Relaxed structures from a DFT study of these cases:
- C on O's site with added H near the interface of amorphous Al2O3 on amorphous InGaZnO4
- C on O's site near the interface of amorphous Al2O3 on amorphous InGaZnO4

They can include metastable forms and reference structures, such as a clean host or a free molecule. Learned potentials proposed many of the starting structures, and made any amorphous part.

A periodic cell (Al52CGa20HIn20O157Zn20, charge +4, net moment 1 μB), relaxed in r2SCAN:
271
Lattice="11 0 0 0 11 0 0 0 25.6374" pbc="T T T"
O 7.433 9.296 0.126
O 0.458 10.085 0.174
In 2.464 3.898 0.403
In 9.395 9.627 0.526
Zn 3.428 0.64 0.698
O 5.773 7.069 0.703
Zn 6.207 10.517 0.827
In 3.653 7.498 0.989
Ga 5.592 5.179 1.055
O 1.497 7.849 1.148
O 5.84 3.123 1.185
O 9.08 4.225 1.228
O 3.754 5.349 1.262
In 0.19 6.286 1.409
O 10.73 1.165 1.507
Zn 10.677 3.093 1.519
O 3.45 9.886 1.56
O 2.915 2.252 1.675
Zn 1.561 9.715 1.798
O 0.764 4.474 2.328
O 5.768 0.169 2.534
O 8.897 10.116 2.541
Ga 6.136 1.994 2.576
O 9.28 6.704 2.616
Zn 8.256 4.803 2.863
O 6.38 5.404 2.874
Ga 10.252 0.242 3.017
O 4.365 7.733 2.985
O 7.796 1.682 3.312
Ga 3.058 2.144 3.472
O 0.609 9.872 3.48
C 9.172 7.445 3.629
In 4.225 9.86 3.568
O 1.154 6.761 3.668
H 9.819 8.315 3.729
O 4.883 2.575 3.874
Ga 1.356 4.835 4.028
Zn 5.113 4.566 4.145
In 6.106 7.243 4.1
O 3.029 0.456 4.189
Zn 3.165 6.894 4.18
In 7.47 10.672 4.197
O 9.244 4.245 4.398
O 1.772 2.967 4.487
O 8.304 7.267 4.54
O 6.016 9.25 4.54
O 10.517 1.204 4.577
O 3.279 5.052 4.583
Ga 1.01 8.38 4.579
Zn 8.791 2.356 4.733
Zn 1.285 0.241 4.87
O 2.823 8.667 5.042
O 6.357 4.006 5.572
Ga 5.591 2.31 5.695
O 8.873 10.136 5.741
O 6.658 0.869 5.825
Zn 0.151 2.939 5.772
O 0.797 4.902 5.861
O 5.236 6.72 5.994
O 10.962 8.248 6.044
In 8.377 4.745 6.18
In 2.726 4.027 6.462
O 3.991 2.256 6.585
O 9.337 2.544 6.678
O 1.027 10.759 6.748
Zn 0.319 6.451 6.865
In 4.012 8.199 6.877
In 8.862 8.363 6.879
In 9.967 0.437 7.035
Zn 2.751 0.797 7.143
O 4.243 10.298 7.242
O 1.348 2.596 7.304
O 9.356 6.295 7.283
Zn 5.68 5.434 7.493
O 1.943 7.464 7.589
Ga 0.945 9.094 7.697
In 6.414 10.781 7.65
O 7.027 8.745 7.795
O 7.396 4.445 7.965
O 4.042 4.467 7.995
O 8.395 0.365 8.418
O 6.015 1.841 8.504
O 10.246 8.921 8.515
In 8.023 2.525 8.591
Ga 4.361 2.691 8.595
O 4.264 8.247 9.005
O 3.316 1.111 9.07
In 0.378 3.07 9.101
Zn 8.513 5.543 9.132
O 10.886 1.009 9.222
O 1.998 9.671 9.222
Ga 3.905 10.125 9.173
O 5.962 6.105 9.362
O 9.49 3.797 9.582
Zn 2.334 7.509 9.564
In 6.34 8.167 9.716
O 5.683 10.392 9.804
Zn 1.601 0.406 9.972
O 1.876 3.946 10.097
Ga 10.083 7.938 10.134
O 8.386 7.114 10.234
In 9.355 0.19 10.44
O 4.6 3.369 10.407
O 0.541 6.878 10.35
Zn 5.992 1.272 10.529
Ga 4.767 5.251 10.455
O 7.895 1.734 10.64
O 3.25 6.361 10.814
Ga 2.97 2.94 11.296
O 9.807 9.367 11.295
O 2.055 1.376 11.545
In 1.304 5.35 11.678
In 9.122 3.001 11.765
O 3.383 9.336 11.789
Zn 7.541 6.385 12.021
Ga 4.243 7.503 12.006
O 5.909 8.483 11.975
O 5.461 5.925 12.104
O 5.128 1.232 12.241
O 10.971 3.681 12.246
O 10.079 1.018 12.33
Zn 4.963 10.327 12.403
O 8.114 4.647 12.452
O 2.869 4.142 12.644
Ga 0.849 1.22 12.911
Ga 9.804 8.954 13.104
O 8.298 7.811 13.25
Ga 2.264 9.099 13.274
O 0.527 8.255 13.398
Zn 4.377 4.88 13.495
O 3.227 7.349 13.503
Ga 5.95 2.003 13.665
O 7.83 2.175 13.702
O 0.598 5.593 13.663
Ga 6.678 8.473 13.808
O 1.463 10.736 13.813
O 5.893 3.798 14.025
Al 0.022 3.984 14.071
Al 7.715 4.101 14.086
O 6.223 10.227 14.064
O 0.698 2.336 14.335
O 9.504 10.034 14.557
Al 0.622 6.987 14.652
In 9.288 1.137 14.855
O 9.385 3.805 14.857
O 7.427 5.613 15.063
O 3.064 9.256 15.072
O 5.708 7.64 15.241
O 4.105 5.709 15.347
Al 3.608 7.532 15.321
O 5.316 1.472 15.361
O 10.171 7.276 15.589
Al 1.867 10.45 15.566
O 1.947 6.787 15.749
Al 6.155 10.951 15.678
O 3.017 3.385 15.76
Al 5.795 5.74 15.864
O 0.631 4.239 16.003
Al 2.418 5.045 16.042
Al 9.793 9.022 16.027
Al 1.35 2.498 16.057
Al 8.619 6.526 16.055
O 7.8 0.327 16.24
O 2.184 0.98 16.277
O 8.155 8.294 16.338
Al 4.564 2.785 16.37
O 0.426 9.689 16.364
O 10.48 1.887 16.553
Al 9.787 3.607 16.689
O 5.705 4.133 16.79
O 5.506 9.783 16.814
Al 6.49 8.257 16.942
O 8.046 2.832 17.236
O 8.923 5.181 17.204
O 3.934 7.688 17.269
O 6.644 6.42 17.391
Al 7.261 4.35 17.615
O 2.687 10.178 17.732
Al 7.863 1.18 17.789
O 2.47 5.212 17.812
Al 4.147 9.332 17.835
O 4.239 1.931 17.872
O 1.504 2.581 18.042
Al 2.586 1.046 18.114
Al 0.951 9.596 18.078
Al 2.704 6.878 18.29
O 10.297 3.546 18.53
Al 10.842 1.802 18.622
O 1.348 7.952 18.569
O 10.164 9.103 18.58
O 6.449 0.561 18.677
Al 1.167 4.297 18.663
O 6.74 8.527 18.728
O 9.266 0.843 18.798
O 0.812 0.22 18.85
O 0.142 5.733 19.054
Al 7.21 6.82 19.145
O 7.46 4.718 19.342
Al 9.452 5.055 19.271
Al 10.685 7.456 19.304
Al 5.03 1.51 19.408
O 8.94 6.832 19.355
O 4.543 9.363 19.627
Al 9.447 10.312 19.654
Al 6.364 9.994 19.782
O 3.328 0.876 19.866
O 3.508 6.725 19.873
O 1.997 4.203 20.296
O 5.86 2.828 20.397
O 5.967 6.406 20.356
O 0.419 1.954 20.476
O 7.967 10.151 20.532
Al 0.908 0.235 20.733
Al 6.107 4.639 20.708
Al 4.839 7.779 20.678
O 5.542 0.34 20.919
O 2.007 9.797 20.879
Al 3.705 10.454 20.939
Al 2.992 5.483 21.007
O 0.056 7.525 21.041
O 9.707 4.745 21.06
O 10.39 10.391 21.105
Al 1.348 3.031 21.451
O 6.172 8.755 21.506
Al 6.464 1.694 21.678
O 4.407 4.636 21.728
Al 1.642 8.181 21.745
Al 0.126 5.805 21.806
O 3.613 8.277 21.943
O 1.893 6.346 22.057
Al 7.61 9.507 22.124
O 8.168 2.131 22.16
Al 8.726 3.869 22.209
O 7.132 4.708 22.223
O 2.73 2.4 22.411
O 0.917 0.469 22.608
O 0.636 4.093 22.61
O 3.805 10.888 22.786
Al 4.131 3.324 22.896
Al 10.611 10.178 22.853
O 9.073 9.017 23.035
O 5.544 2.232 23.118
O 7.06 10.986 23.12
Al 2.433 0.876 23.286
O 0.76 8.836 23.299
O 10.336 6.08 23.376
Al 6.626 5.692 23.59
Al 4.142 8.024 23.567
Al 8.322 1.184 23.707
O 5.26 6.711 23.73
Al 5.32 10.856 23.71
O 9.25 3.835 23.922
Al 9.436 7.45 23.857
O 9.83 0.367 24.243
Al 10.985 4.392 24.2
O 7.751 6.968 24.165
O 5.326 9.177 24.301
O 4.041 3.427 24.67
O 2.85 8.052 24.728
O 2.1 0.878 24.974
O 7.504 2.001 25.048
Al 5.653 2.552 25.047
O 6.56 4.571 25.005
Al 6.48 7.952 24.997
Al 1.098 8.443 25.022
O 0.357 2.83 25.247
O 5.159 0.752 25.276
Al 0.345 0.984 25.384
Ga 8.181 3.69 25.408
O 1.004 5.307 25.365
O 10.259 7.801 25.429

A periodic cell (Al52CGa20HIn20O157Zn20, charge +3), relaxed in r2SCAN:
271
Lattice="11 0 0 0 11 0 0 0 25.6374" pbc="T T T"
O 7.527 9.4 0.199
O 0.583 10.121 0.226
In 2.506 3.889 0.44
In 9.509 9.755 0.528
Zn 3.465 0.575 0.716
O 5.798 7.084 0.681
Zn 6.408 10.744 0.848
In 3.7 7.496 1.046
O 5.741 3.114 1.125
Ga 5.642 5.185 1.078
O 3.797 5.353 1.246
O 1.528 7.834 1.153
O 9.091 4.173 1.287
In 0.236 6.24 1.388
Zn 10.692 3.09 1.541
O 10.913 1.183 1.598
O 3.517 9.822 1.58
O 2.933 2.191 1.67
Zn 1.62 9.658 1.902
O 9.266 6.863 2.142
O 0.888 4.426 2.265
O 8.925 10.402 2.503
O 5.907 0.235 2.595
Ga 5.992 2.103 2.597
O 6.392 5.301 2.872
Zn 8.118 4.258 2.99
Ga 10.403 0.323 3.147
O 4.383 7.626 3.087
C 9.178 7.673 3.085
H 8.202 8.166 3.178
O 7.667 2.254 3.27
Ga 2.913 2.037 3.479
O 0.519 9.786 3.496
O 0.983 6.752 3.608
In 4.345 9.798 3.564
O 4.72 2.594 3.88
Ga 1.342 4.849 4.002
O 2.972 0.321 4.061
Zn 4.963 4.626 4.072
In 7.515 10.694 4.146
Zn 2.882 7.11 4.228
Ga 10.795 8.103 4.168
In 6.133 7.17 4.309
O 1.731 2.989 4.471
O 9.317 4.121 4.533
O 6.112 9.247 4.508
O 3.186 5.201 4.555
O 10.254 1.245 4.695
Zn 8.509 2.306 5.009
Zn 1.714 10.237 5.04
O 3.019 8.798 5.128
O 8.005 6.922 5.173
O 6.219 4.087 5.546
Ga 5.531 2.375 5.65
Zn 0.025 2.96 5.63
O 6.766 1.022 5.737
O 8.805 10.062 5.7
O 0.796 4.932 5.842
O 10.87 8.216 5.967
In 8.35 5.062 6.08
O 5.107 6.708 6.11
In 2.69 4.038 6.395
O 3.95 2.235 6.557
O 9.38 2.482 6.835
In 8.772 8.232 6.797
O 1.01 10.709 6.768
In 9.949 0.395 6.893
Zn 0.375 6.492 6.854
In 4.023 8.246 6.934
Zn 2.565 0.936 7.172
O 1.297 2.599 7.215
O 4.32 10.357 7.267
Zn 5.656 5.382 7.469
O 9.517 6.268 7.479
O 1.918 7.533 7.614
In 6.448 10.809 7.628
O 7.018 8.77 7.828
Ga 0.906 9.111 7.779
O 7.433 4.493 7.867
O 3.983 4.444 7.964
O 8.406 0.354 8.365
O 6.018 1.87 8.453
In 8.034 2.564 8.527
O 10.2 8.934 8.502
Ga 4.343 2.691 8.55
In 0.322 3.066 8.986
O 3.275 1.15 9.057
Zn 8.562 5.528 9.108
O 4.247 8.3 9.056
O 10.911 1.005 9.222
Ga 3.916 10.196 9.158
O 5.919 6.092 9.343
O 2.004 9.703 9.258
O 9.483 3.797 9.617
Zn 2.325 7.566 9.603
In 6.323 8.152 9.708
O 5.664 10.442 9.861
Zn 1.585 0.42 10.019
O 1.801 3.914 10.071
Ga 10.039 7.926 10.095
O 8.35 7.095 10.242
In 9.35 0.18 10.365
O 4.579 3.364 10.377
Ga 4.743 5.248 10.447
O 0.525 6.913 10.375
Zn 6 1.333 10.508
O 7.904 1.74 10.588
O 3.227 6.357 10.812
Ga 2.937 2.946 11.252
O 9.768 9.363 11.264
O 2.095 1.36 11.584
In 1.269 5.336 11.648
In 9.132 2.989 11.733
O 3.385 9.327 11.802
Zn 7.539 6.369 12.009
Ga 4.23 7.496 12.006
O 5.907 8.467 11.965
O 5.447 5.914 12.098
O 5.154 1.239 12.232
O 10.086 1.005 12.288
O 10.97 3.663 12.268
Zn 5.004 10.329 12.301
O 8.121 4.633 12.449
O 2.861 4.147 12.607
Ga 0.84 1.223 12.905
Ga 9.801 8.957 13.068
O 8.3 7.805 13.247
Ga 2.271 9.111 13.281
O 0.528 8.265 13.389
Zn 4.369 4.86 13.485
O 3.227 7.35 13.512
Ga 5.959 1.993 13.665
O 7.84 2.171 13.704
O 0.601 5.587 13.655
Ga 6.677 8.473 13.792
O 1.458 10.742 13.824
O 5.895 3.791 14.026
Al 0.021 3.981 14.078
Al 7.721 4.091 14.081
O 6.239 10.227 14.053
O 0.67 2.316 14.351
O 9.513 10.039 14.529
Al 0.635 6.987 14.631
In 9.307 1.143 14.851
O 9.387 3.803 14.871
O 7.434 5.608 15.057
O 3.055 9.253 15.085
O 5.718 7.637 15.237
O 4.11 5.705 15.345
Al 3.61 7.529 15.322
O 5.33 1.468 15.367
O 10.181 7.273 15.568
Al 1.864 10.453 15.572
O 1.948 6.782 15.746
Al 6.173 10.944 15.668
O 3.024 3.38 15.761
Al 5.803 5.739 15.857
O 0.641 4.236 16.004
Al 2.426 5.044 16.043
Al 8.633 6.521 16.04
Al 9.801 9.019 15.984
Al 1.352 2.495 16.066
O 7.818 0.327 16.238
O 2.189 0.98 16.288
O 8.172 8.292 16.332
Al 4.576 2.783 16.372
O 0.417 9.697 16.374
O 10.487 1.89 16.574
Al 9.786 3.607 16.701
O 5.715 4.134 16.79
O 5.517 9.779 16.807
Al 6.507 8.255 16.937
O 8.052 2.834 17.248
O 8.929 5.186 17.202
O 3.941 7.687 17.269
O 6.653 6.421 17.389
Al 7.269 4.358 17.62
O 2.697 10.177 17.739
Al 7.877 1.176 17.791
O 2.479 5.216 17.815
Al 4.16 9.333 17.835
O 4.254 1.935 17.88
O 1.516 2.588 18.05
Al 2.6 1.047 18.124
Al 0.955 9.599 18.089
Al 2.714 6.882 18.294
O 10.304 3.551 18.539
Al 10.854 1.807 18.628
O 1.36 7.955 18.57
O 10.189 9.109 18.624
O 6.463 0.55 18.673
Al 1.165 4.308 18.661
O 6.764 8.53 18.719
O 9.28 0.849 18.806
O 0.83 0.228 18.859
O 0.139 5.744 19.031
Al 7.223 6.824 19.147
O 7.479 4.727 19.346
Al 9.46 5.062 19.29
Al 10.7 7.462 19.322
Al 5.057 1.507 19.415
O 8.949 6.839 19.382
O 4.562 9.358 19.627
Al 9.469 10.326 19.674
Al 6.384 9.986 19.787
O 3.353 0.872 19.872
O 3.506 6.741 19.884
O 1.972 4.227 20.301
O 5.974 6.405 20.346
O 5.916 2.817 20.394
O 0.432 1.958 20.483
O 7.985 10.166 20.539
Al 0.933 0.244 20.743
Al 6.123 4.64 20.723
Al 4.853 7.775 20.694
O 5.567 0.338 20.924
O 2.029 9.805 20.888
Al 3.734 10.446 20.948
Al 3 5.486 21.006
O 9.729 4.742 21.077
O 0.094 7.518 21.057
O 10.412 10.41 21.124
Al 1.355 3.04 21.455
O 6.202 8.755 21.485
O 4.411 4.593 21.649
Al 6.488 1.691 21.694
Al 0.145 5.81 21.843
Al 1.683 8.186 21.765
O 3.643 8.297 21.965
O 1.923 6.345 22.087
Al 7.632 9.504 22.123
O 8.196 2.124 22.192
Al 8.742 3.876 22.238
O 7.157 4.724 22.243
O 2.752 2.402 22.385
O 0.942 0.484 22.625
O 0.651 4.095 22.626
O 3.847 10.887 22.795
Al 4.145 3.343 22.878
Al 10.65 10.179 22.867
O 9.103 9.029 23.017
O 5.577 2.28 23.116
O 7.079 10.976 23.137
Al 2.475 0.886 23.277
O 0.818 8.858 23.308
O 10.313 6.08 23.394
Al 6.631 5.713 23.62
O 5.141 6.51 23.595
Al 4.18 7.924 23.581
Al 8.348 1.173 23.737
Al 5.346 10.768 23.727
Al 9.448 7.479 23.87
O 9.272 3.808 23.953
Al 0.006 4.361 24.221
O 7.729 7.038 24.173
O 9.853 0.337 24.313
O 5.413 9.079 24.267
O 4.032 3.42 24.645
O 2.908 8.065 24.759
O 2.185 0.898 24.968
Al 5.635 2.544 25.019
O 6.624 4.6 25.042
Al 1.156 8.468 25.04
O 7.511 1.975 25.081
Al 6.606 8.055 25.131
O 5.191 0.714 25.264
O 0.389 2.816 25.261
O 1.037 5.298 25.34
Ga 8.203 3.672 25.448
O 10.302 7.911 25.386
Al 0.465 0.999 25.456

A periodic cell (Al52CGa20HIn20O157Zn20, charge +2, net moment 1 μB), relaxed in r2SCAN:
271
Lattice="11 0 0 0 11 0 0 0 25.6374" pbc="T T T"
O 7.565 9.363 0.229
O 0.372 10.051 0.263
In 2.42 3.876 0.46
O 5.715 7.058 0.612
Zn 3.432 0.575 0.694
Zn 6.528 10.797 0.823
Ga 5.543 5.171 1.038
In 3.607 7.494 1.022
In 9.484 9.169 1.025
O 5.797 3.135 1.134
O 1.473 7.806 1.119
O 3.718 5.349 1.22
O 9.042 4.185 1.269
In 0.088 6.229 1.356
Zn 10.675 3.109 1.545
O 10.897 1.21 1.621
O 3.423 9.834 1.564
O 2.967 2.198 1.677
Zn 1.546 9.644 1.841
O 0.9 4.422 2.274
O 5.754 0.267 2.469
Ga 6 2.105 2.605
O 8.298 7.003 2.641
C 9.579 7.351 2.592
O 8.869 10.425 2.61
Zn 8.166 4.944 2.813
O 6.237 5.338 2.865
O 4.354 7.682 3.024
Ga 10.396 0.307 3.127
O 7.614 1.874 3.422
Ga 2.948 2.046 3.483
O 0.517 9.786 3.491
In 4.325 9.855 3.5
O 1.141 6.761 3.717
O 4.758 2.618 3.913
Ga 1.387 4.881 4.003
Ga 10.788 8.035 4.041
O 2.99 0.362 4.146
In 6.175 7.258 4.069
Zn 4.992 4.643 4.189
In 7.473 10.804 4.193
Zn 2.963 7.14 4.273
O 9.207 4.438 4.352
O 6.112 9.287 4.429
O 1.801 3.024 4.497
O 3.227 5.222 4.648
H 8.605 6.975 4.586
O 10.362 1.297 4.671
Zn 8.8 2.573 4.661
Zn 1.701 10.21 5.029
O 3.077 8.847 5.141
O 7.943 6.942 5.295
O 6.278 4.08 5.612
Ga 5.579 2.365 5.669
Zn 0.21 2.897 5.726
O 8.771 10.101 5.737
O 6.63 0.918 5.86
O 0.786 4.897 5.867
O 10.789 8.192 5.87
O 5.223 6.768 6.018
In 8.387 4.938 6.173
In 2.732 4.082 6.442
O 3.999 2.3 6.617
O 9.361 2.652 6.684
In 9.924 0.483 6.764
Zn 0.378 6.532 6.77
O 0.998 10.742 6.769
In 4.122 8.29 6.884
In 8.839 8.312 6.885
Zn 2.678 0.9 7.156
O 1.381 2.596 7.299
O 4.295 10.398 7.3
Zn 5.678 5.443 7.434
O 9.514 6.276 7.475
O 1.9 7.586 7.581
In 6.464 10.841 7.675
Ga 0.942 9.181 7.822
O 7.056 8.813 7.872
O 4.026 4.507 8.02
O 7.425 4.506 7.953
O 8.492 0.438 8.34
O 6.053 1.891 8.543
In 8.072 2.577 8.522
O 10.237 8.947 8.535
Ga 4.379 2.723 8.578
O 4.265 8.308 9.019
O 3.321 1.169 9.094
In 0.382 3.098 9.054
Zn 8.597 5.553 9.135
Ga 3.931 10.199 9.18
O 10.967 1.064 9.328
O 5.944 6.146 9.329
O 2.025 9.727 9.299
Zn 2.352 7.54 9.542
O 9.513 3.804 9.61
In 6.337 8.183 9.732
O 5.691 10.438 9.875
Zn 1.652 0.461 10.05
O 1.861 3.965 10.102
Ga 10.075 7.941 10.128
O 8.385 7.116 10.264
In 9.402 0.202 10.383
O 4.606 3.401 10.408
Ga 4.761 5.28 10.407
O 0.558 6.928 10.387
Zn 6.03 1.349 10.532
O 7.947 1.728 10.61
O 3.251 6.388 10.799
Ga 2.976 2.981 11.292
O 9.797 9.386 11.288
O 2.134 1.397 11.627
In 9.151 2.999 11.743
In 1.301 5.376 11.672
O 3.401 9.346 11.816
Zn 7.544 6.378 12.011
Ga 4.244 7.516 12.001
O 5.92 8.487 11.972
O 5.465 5.938 12.078
O 5.159 1.258 12.239
O 10.982 3.696 12.251
Zn 5.01 10.348 12.331
O 10.093 1.02 12.388
O 8.119 4.636 12.435
O 2.87 4.187 12.64
Ga 0.874 1.232 12.938
Ga 9.81 8.963 13.093
O 8.308 7.811 13.247
Ga 2.279 9.113 13.288
O 0.535 8.271 13.407
Zn 4.392 4.905 13.476
O 3.236 7.346 13.503
Ga 5.95 2.019 13.677
O 7.826 2.184 13.71
O 0.591 5.614 13.661
Ga 6.689 8.48 13.799
O 1.475 10.742 13.842
O 5.898 3.817 14.025
Al 0.039 3.998 14.069
Al 7.729 4.1 14.073
O 6.239 10.234 14.052
O 0.762 2.378 14.332
O 9.508 10.023 14.558
Al 0.629 6.999 14.657
In 9.294 1.124 14.821
O 9.4 3.812 14.845
O 7.439 5.617 15.044
O 3.078 9.251 15.077
O 5.715 7.639 15.225
O 4.116 5.71 15.347
Al 3.622 7.528 15.319
O 5.32 1.474 15.369
O 10.18 7.274 15.601
Al 1.892 10.448 15.594
O 1.959 6.788 15.746
Al 6.162 10.949 15.668
O 3.032 3.393 15.773
Al 5.808 5.73 15.851
O 0.643 4.252 16.012
Al 9.801 9.021 16.032
Al 1.364 2.507 16.059
Al 2.43 5.05 16.05
Al 8.621 6.524 16.052
O 7.807 0.321 16.226
O 2.202 0.991 16.28
O 8.159 8.294 16.325
Al 4.567 2.78 16.388
O 0.435 9.687 16.361
O 10.489 1.886 16.517
Al 9.787 3.599 16.676
O 5.713 4.128 16.786
O 5.506 9.777 16.794
Al 6.495 8.254 16.93
O 8.045 2.819 17.223
O 8.912 5.168 17.188
O 3.946 7.68 17.272
O 6.651 6.421 17.37
Al 7.265 4.335 17.615
O 2.695 10.169 17.7
Al 7.863 1.167 17.78
O 2.486 5.213 17.822
Al 4.159 9.328 17.834
O 4.241 1.932 17.891
O 1.508 2.59 18.035
Al 2.588 1.043 18.122
Al 0.959 9.591 18.077
Al 2.713 6.88 18.3
O 10.288 3.534 18.509
O 1.349 7.944 18.543
Al 10.849 1.804 18.622
Al 1.153 4.306 18.649
O 10.169 9.102 18.569
O 6.446 0.545 18.657
O 6.752 8.526 18.707
O 0.834 0.227 18.818
O 9.28 0.834 18.769
O 0.113 5.738 18.965
Al 7.204 6.816 19.136
O 7.459 4.721 19.331
Al 9.444 5.05 19.26
Al 10.686 7.447 19.287
Al 5.039 1.492 19.427
O 8.933 6.832 19.351
O 4.548 9.352 19.614
Al 9.455 10.315 19.649
Al 6.365 9.979 19.782
O 3.325 0.851 19.872
O 3.479 6.741 19.899
O 1.923 4.237 20.308
O 5.947 6.397 20.323
O 0.425 1.952 20.444
O 5.895 2.811 20.386
O 7.97 10.181 20.514
Al 0.942 0.231 20.707
Al 6.094 4.631 20.717
Al 4.837 7.77 20.7
O 2.007 9.765 20.818
O 5.545 0.337 20.911
O 9.72 4.714 21.029
Al 2.97 5.482 21.019
O 0.085 7.489 21.015
Al 3.704 10.412 20.961
O 10.414 10.402 21.079
Al 1.326 3.017 21.459
O 6.196 8.759 21.451
O 4.379 4.573 21.635
Al 6.462 1.69 21.703
Al 0.123 5.787 21.825
Al 1.645 8.191 21.753
O 3.631 8.343 21.951
O 1.9 6.349 22.1
Al 7.611 9.529 22.104
O 8.162 2.151 22.163
Al 8.72 3.898 22.223
O 7.138 4.75 22.222
O 2.725 2.416 22.414
O 0.983 0.478 22.532
O 0.607 4.075 22.62
Al 10.624 10.228 22.848
O 3.83 10.902 22.798
Al 4.117 3.354 22.902
O 9.078 9.036 22.952
O 7.051 0.003 23.109
O 5.556 2.306 23.115
Al 2.446 0.886 23.302
O 10.205 6.048 23.307
O 0.79 8.888 23.271
O 5.068 6.49 23.494
Al 6.58 5.733 23.596
Al 4.148 7.93 23.573
Al 8.36 1.198 23.706
Al 5.328 10.767 23.732
Al 9.389 7.48 23.782
O 9.225 3.783 23.948
O 9.905 0.447 24.137
O 7.671 7.056 24.149
Al 10.96 4.309 24.222
O 5.405 9.073 24.25
O 3.995 3.395 24.676
O 2.856 8.081 24.723
O 2.066 0.794 24.979
Al 5.609 2.528 25.022
O 6.573 4.605 25.007
Al 1.076 8.455 25.011
O 7.491 1.957 25.072
Al 6.592 8.078 25.154
O 5.174 0.712 25.254
O 0.338 2.781 25.267
O 0.961 5.271 25.331
O 10.295 7.799 25.261
Al 0.311 0.916 25.449
Ga 8.143 3.669 25.438
